Task: estimate the DFT (r2SCAN) result for TaSb (space group P213) (same cell size and shape as ScSb).
Answer: mean density of states in a window of roughly ±0.2 eV centred on E_F 1.018 states/eV per atom

Task: estimate the rSCAN result for Co3Ni (space group P-6m2) (+1% biaxial strain in the (0001) plane).
Answer: magnetic moment 1.5 μB per atom

Q: What does DFT (r2SCAN) give for RuNiLaBaO6 (space group I-4)?
A: The atomic volume is 13 Å3/atom.

Q: What does DFT (PBEsol) give for AlNiPdHf (space group P-6m2)?
A: The E_f is -0.7 eV per atom.

Q: What does PBEsol+DMFT give for RuCo5Cu2 (space group P-6m2)?
A: The max. long-lived d moment (PM state) is 0.799 Bohr magnetons, the largest instantaneous d-shell moment m_inst is 1.615 Bohr magnetons and the QP mass enhancement is 2.034.

Task: estimate the r2SCAN+rVV10 result for Ni5Au3 (space group I-4m2) (spin-polarized, FM).
Answer: atomic volume 13 Å3/atom

Task: estimate the hybrid DFT (HSE06) result for MnNi3La2Si4 (space group P-4m2).
Answer: magnetic moment 0.4 μB per atom

Task: estimate the DFT (r2SCAN) result for Ca2Ti2SnO8 (space group C2/m) (+1.5% uniaxial strain along [001]).
Answer: direction-averaged hole mass m_h (harmonic mean) 2.583 mₑ, total energy per atom referenced to zero strain 1.768 meV atom⁻¹ and uniaxial normal stress (compression negative) 2.950 GPa

Q: What does vdW-DF-cx give for CuZnO2 (space group P3m1) (+1% uniaxial strain along [1-100])?
A: The mean density of states in a window of roughly ±0.2 eV centred on E_F is 0.712 states/eV per atom, the average electron speed at the Fermi level is 2.090 10⁵ m/s, the total energy per atom referenced to zero strain is 0.373 meV atom⁻¹ and the uniaxial normal stress (compression negative) is 0.670 GPa.

Q: What does DFT (r2SCAN) give for Cu4ScInAl2S4Se4 (space group C2) (+2% biaxial strain in the (100) plane)?
A: The distance from aluminum to the furthest atom in its first coordination sphere is 2.407 Å and the strain component in the direction normal to (100) is -1.790 %.

Q: What does hybrid DFT (HSE06) give for Ga2Ni4ZrHf3Sb2 (space group C2)?
A: The shortest Sb–neighbor distance in the first coordination shell is 2.562 Å and the distance from antimony to the furthest atom in its first coordination sphere is 2.577 Å.

Q: What does DFT (PBEsol) give for HgLi2SiS2Se2 (space group Fmm2)?
A: The E_f is -0.8 eV per atom.

Q: What does DFT (r2SCAN) give for CuNa2F4 (space group P21/c) ((010)-plane biaxial strain: +2.4%)?
A: The magnetic moment is 0.1 μB per atom.

Task: estimate the DFT (r2SCAN) result for Mg2SiO4 (space group I-42d).
Answer: E_f -3.1 eV per atom
Experiment gives Mg2SiO4 (forsterite, Pnma) a formation enthalpy of -2172 kJ/mol (298 K, high-temperature solution calorimetry).

Task: estimate the DFT (PBEsol) result for zinc-blende MnTe ((111)-plane biaxial strain: +1.5%).
Answer: mean density of states in a window of roughly ±0.2 eV centred on E_F 0.593 states/eV per atom, average electron speed at the Fermi level 1.822 10⁵ m/s, spin polarization around the Fermi energy -60.99 %, largest on-site spin moment 4.281 Bohr magnetons, MCA energy (positive for easy-axis anisotropy) -0.039 meV atom⁻¹ and MCA energy density (+ easy axis, − easy plane) -0.201 MJ/m³
Measurements on unstrained MnTe (NiAs type, P63/mmc) find an ordered moment of 5 μB (for Mn).

Q: What does DFT (r2SCAN) give for Ga7N5P2 (space group I-4m2) (under uniaxial strain of -1% in the [001] direction)?
A: The mean lateral strain ε_lat is 0.345 %.

Q: What does CHGNet 0.3.0 (machine-learned potential) give for PtSi2 (space group Pnnm)?
A: The compression modulus is 160 GPa.

Task: estimate the BEEF-vdW result for Al4CuPtCaSr (space group C2) (C2-ordered) (remark: doubtful: it includes the strain energy of another functional's geometry).
Answer: E_f -0.5 eV per atom

Task: estimate the mBEEF result for AgCoTi4 (space group P4/mmm).
Answer: magnetic moment 0.1 μB per atom

Q: What does SCAN+rVV10 give for Pd5MnAs (space group P4/mmm) (↑↑↓)?
A: The mean density of states in a window of roughly ±0.4 eV centred on E_F is 0.361 states/eV per atom, the spin polarization around the Fermi energy is 8.14 % and the largest on-site spin moment is 4.249 Bohr magnetons.

Q: What does r2SCAN+D3(BJ) give for Ge4SSe6Te (space group P3m1) (same cell size and shape as Pt4SSe6Te)?
A: The mean density of states in a window of roughly ±0.4 eV centred on E_F is 0.381 states/eV per atom, the single-crystal elastic constant C11 is 94.15 GPa, the single-crystal elastic constant C12 is 49.28 GPa, the single-crystal elastic constant C13 is 68.27 GPa, the single-crystal elastic constant C33 is 42.65 GPa and the single-crystal elastic constant C44 is 7.22 GPa.

Q: What does SG4 give for Al3InP2Sb2 (space group Cmm2)?
A: The E_f is -0.2 eV per atom.

Q: What does CHGNet 0.3.0 (machine-learned potential) give for Cu4Ni5Co (space group P4/mmm) (under uniaxial strain of -0.8% in the [100] direction)?
A: The total energy per atom referenced to zero strain is 0.334 meV atom⁻¹ and the uniaxial normal stress (compression negative) is -1.262 GPa.

Q: What does DFT (r2SCAN) give for AgRu5W4 (space group C2/m) (same cell size and shape as Nb4Ru5Ag)?
A: The mean density of states in a window of roughly ±0.2 eV centred on E_F is 0.741 states/eV per atom.